AgPb(BF₄)F₂ in No. 1 was studied in HSE, where its calculated bandgap equals 4.97 eV.

Within HSE, IrPS in No. 29 is found to have a calculated bandgap of 2.56 eV.

Within HSE, Sn₃TeSe₈ in No. 166 is found to have a calculated bandgap of 0.30 eV.

CoAuTe4 in P2/m was studied in HSE, where its calculated bandgap equals 0.00 eV.

Within HSE, Cs2LiAmI6 in Fm-3m is found to have a calculated bandgap of 1.58 eV.

Within HSE, ordered Cs₀.₅Rb₀.₅YbBi in No. 99 is found to have a calculated bandgap of 1.31 eV.

Sr₇SnP₆ in No. 72 was studied in HSE, where its calculated bandgap equals 1.66 eV.

Rb2KTbF6 in P21/c was studied in HSE (remark: 4f levels left out), where its calculated bandgap equals 8.59 eV.

Within HSE, RbAgCdS₂ in No. 67 is found to have a calculated bandgap of 2.74 eV.

K₃PmY₂S₆ in No. 12 was studied in HSE (remark: 4f levels left out), where its calculated bandgap equals 3.23 eV.

Within HSE, Na2CaNpO4 in P2/m is found to have a calculated bandgap of 3.07 eV.

Rb₃Cu₂PdF₉ in No. 164 was studied in r²SCAN, where its calculated bandgap equals 0.00 eV.

Rb3Tm2BiTe6 in C2/m was studied in HSE (remark: 4f levels left out), where its calculated bandgap equals 2.74 eV.

AgFe(SeO₃)₂ in No. 33 was studied in HSE, where its calculated bandgap equals 3.08 eV.

Cu₃Se₂S in No. 63 was studied in HSE, where its calculated bandgap equals 0.00 eV.

Within HSE, Ba2CoReO6 in Fm-3m is found to have a calculated bandgap of 1.24 eV.

Na₂CuPuCl₈ in No. 2 was studied in HSE, where its calculated bandgap equals 2.23 eV.

Within HSE, TbDyO2Se in P3m1 (remark: 4f levels left out) is found to have a calculated bandgap of 3.13 eV.

Sc₅RuIn₂ in No. 55 was studied in r²SCAN, where its calculated bandgap equals 0.00 eV.

Ca2MgPd4Si3 in P-4m2 was studied in r²SCAN, where its calculated bandgap equals 0.00 eV.

Within HSE, FrK₂Cu₃P₂ in No. 166 is found to have a calculated bandgap of 1.93 eV.

TlBa2PuO6 in C2/m was studied in HSE, where its calculated bandgap equals 2.07 eV.

Ca₂MgAs₂ in No. 36 was studied in HSE, where its calculated bandgap equals 1.90 eV.

ZrTe₆Cl₆ in No. 57 was studied in HSE, where its calculated bandgap equals 1.84 eV.

Within HSE, SiO₂ in No. 21 is found to have a calculated bandgap of 7.65 eV. When SiO2 (amorphous, fused silica) is measured, the band gap is 9.0 eV (298 K).

CaSn₃Se₄ in No. 65 was studied in HSE, where its calculated bandgap equals 0.00 eV.

K₂CuCl₃F in No. 38 was studied in r2SCAN+rVV10, where its calculated bandgap equals 1.37 eV.

Cs₃YPu₂Se₆ in No. 12 was studied in HSE, where its calculated bandgap equals 2.36 eV.

Within r²SCAN, Sc₄AgInGa₂ in No. 166 is found to have a calculated bandgap of 0.00 eV.

Cs₃RbV₂O₇ in No. 12 was studied in HSE, where its calculated bandgap equals 5.09 eV.

Within HSE, Cs₂RbUS₄ in No. 10 is found to have a calculated bandgap of 2.22 eV.

(NH₄)(N₃) in No. 53 was studied in HSE, where its calculated bandgap equals 5.53 eV.